Simulation summary

* Ir2RhAl8, (001) film, about 11 Å thick (on the ordered crystal's own axes), with Pt for the outermost Al: r²SCAN vacuum work function 5.1 eV
* TiSn2TaS8 [P2/m], sheet, 2 layers: rVV10 (remark: doubtful: the cells may differ in a second way, such as a distortion that only some of them made, so their differences needn't come from the stated change) vacuum work function 6.0 eV
* GeMn$_{5}$, (100) thin film, thickness t ≈ 7 Å: r²SCAN (remark: doubtful) vacuum work function 4.3 eV
* As$_{4}$CuPdSr$_{2}$(110) slab [Amm2], 7.9 Å thick: vdW-DF-cx vacuum work function 3.5 eV
* monoclinic NiTi(100) slab, 5.6 Å thick: r²SCAN vacuum work function 3.1 eV
* Co$_{3}$Fe$_{2}$Ge(10$\bar{1}$0) slab [P$\bar{3}$m1], 6.9 Å thick: PBEsol vacuum work function 4.5 eV
* CuNi$_{4}$(110) slab [I4/m], 11.7 Å thick: HSE12s (remark: doubtful) vacuum work function 4.0 eV
* InPt$_{4}$Sc$_{3}$(10$\bar{1}$0) slab [R$\bar{3}$m], 6.6 Å thick: HSE12s vacuum work function 3.6 eV
* As$_{2}$Cu$_{2}$Sr(100) slab [P4/nmm], 8.5 Å thick: HSE12s vacuum work function 4.2 eV
* IrNb$_{3}$Pt$_{2}$(110) slab [P4/mmm], 4.0 Å thick: r²SCAN vacuum work function 4.3 eV
* HfZr2Se3Te3, sheet: r2SCAN+SOC vacuum work function 5.0 eV
* Hf3NbCN2 [Imm2], (010) surface, 6.8 Å film: vdW-DF-cx vacuum work function 2.9 eV